PBEsol predicts that Nb3V3C4 [Amm2] has a bulk modulus B_0 of 277 GPa.
r2SCAN gives tetragonal AlGa₆La [#123] a unit cell dimension a of 4.667 Å and a cell length c of 7.331 Å.
r2SCAN predicts that tetragonal AgAuBa₄N₂Rh₂ [#139] has a ρ of 7.187 g/cm^3, an average nearest-neighbor distance ⟨d_NN⟩ of 2.599 Å, a unit cell dimension a of 8.141 Å, a cell length c of 7.586 Å, an avg. distance from Ag to its 8 NNs of 3.447 Å and an avg. distance from Au to its 8 NNs of 3.447 Å.
r2SCAN predicts that orthorhombic C₄Si₃W [#42] (remark: doubtful: the cells may be in different spin or electronic states, so their differences needn't come from the stated change) has a DOS within ~0.4 eV of E_F of 0.500 states/eV per atom.
r2SCAN predicts that a (001)-oriented monoclinic CsTe₂Ti surface [#15] (thickness t = 8.8 Å) has a total magnetic moment per atom of 0.2 μB/atom.
r2SCAN predicts that a neutral interstitial C atom (Cᵢ) in tetragonal Ge₃Ir₄MgSr₂ [#115] (30 atoms per supercell) has a maximum displacement of a host atom from its unrelaxed position of 0.549 Å.
r2SCAN+rVV10 gives an atomically thin sheet of monoclinic CaCl₆Mn [#5] (1 layer thick) an ionization potential of 8.1 eV.
HSE06 predicts that stannite CdCu₂SiTe₄ has a calculated widest gap in the density of states around E_F of 1.323 eV and a calculated energy separation between the highest filled and lowest empty states of 1.323 eV.
HSE06 predicts that Ca2PtO4 [Pbam] has a calculated band-gap energy of 2.9 eV.
PBEsol predicts that triclinic Al₂As₅Sc₄Se [#1] has a bulk modulus B_0 of 81 GPa.
PBEsol predicts that a (110)-oriented tetragonal La₅PtZn₄ surface [#123] (thickness t = 7.8 Å) has a DOS within ~0.2 eV of E_F of 0.923 states/eV per atom.
PBEsol+D3(BJ) gives a (110)-oriented tetragonal As₂SiSr surface [#122] (thickness t = 7.5 Å) a calculated direct band gap of 1.378 eV.
HSE06+BSE gives PbHfO3 [R-3c] a median energy of optical transitions of 6.186 eV.
r2SCAN predicts that the (11-20) surface of MnPdS2 [R-3m] (7.8 Å film) has a DOS within ~0.2 eV of E_F of 0.445 states/eV per atom, a spin polarisation near the Fermi level of 19.59 % and a largest local spin magnetic moment μ_spin of 3.899 Bohr magnetons.
vdW-DF3-opt2 predicts that a Pd dopant on a Ni site (Pd(Ni)) (5-fold site) in orthorhombic Ga₂Ni₂Sr [#67] (site fraction 1/12) has a DOS within ~0.4 eV of E_F of 0.595 states/eV per atom.
HSE06 gives a (112̄0)-oriented trigonal BeCdSSe surface [#156] (thickness t = 13.3 Å) an ionization potential of 5.7 eV.
GAM predicts that a (101)-oriented tetragonal TiZnZr₄ surface [#123] (thickness t = 9.0 Å) has a work function of 3.3 eV.
PET-OMat-S (machine-learned potential) gives a neutral native Te interstitial (Teᵢ) in monoclinic Ge₃Sn₂Te₅ [#8] (40-atom cell, μ_i = μ_i(pure element)) a ΔE_f of 1.9 eV.
HSE06 gives a Nb dopant on a Zr site (Nb(Zr)) in tetragonal IrPt₂Zr [#123] (site fraction 1/8) a ΔE_sub of 1.3 eV.
PBEsol predicts that orthorhombic Mo₅NbTi₃ [#44] has a V/N of 16 Å^3/atom.
HSE06 predicts that cubic K₂NbO₆Ta [#225] has a bulk modulus B_0 of 208 GPa.
HSE06 predicts that the (110) surface of VW [Fd-3m] (8.7 Å film) has a calculated band-gap energy of 0.0 eV.
r2SCAN predicts that monoclinic CN₃Ti₆ [#11] has a unit cell dimension a of 8.859 Å, a lattice constant b of 2.979 Å, a cell length c of 9.364 Å, a ρ of 5.088 g/cm^3, an average nearest-neighbor distance ⟨d_NN⟩ of 2.077 Å and a lattice parameter β (conventional cell) of 115.7 deg.
PET-OMAD-S (machine-learned potential) predicts that a neutral C-on-Al antisite (C(Al)) in hexagonal AlCMoTi [#186] (32-atom cell, μ_i = μ_i(pure element)) has a ΔE_f of 4.1 eV.